Computed values

formula; system; method; remark; configuration coordinate displacement ΔQ for the 0/-1 transition [amu^½ Å]; maximum displacement of any atom between the q = 0 and q = -1 geometries [angstrom]
monoclinic ZrO₂; Be substituting for Zr (BeZr), spin-polarized, total moment 0 μB at charge state 0 and 1 μB at charge state -1, not the lowest-energy structure but a metastable one at charge state 0; r²SCAN; "it has rearranged away from the named sites; the same atoms are lower as another defect; one charge is never the lowest (negative U)"; 4.10; 0.57